r2SCAN meta-GGA run on Sm₃WO₉B in P6₃, #173 finished: α_e = 4.46, electron polaron binding energy = 313 meV, polaronic electron mass = 10 m_e, average LO phonon energy = 66 meV